Simulation summary

| formula | symmetry | theory | result |
|---|---|---|---|
| BaSn3S4 | Cm | r2SCAN+rVV10 | enthalpy of formation -0.99 eV per atom |
| orthorhombic TeF4 | P212121 | hybrid DFT (HSE06) | computed Eg^dir 5.88 eV |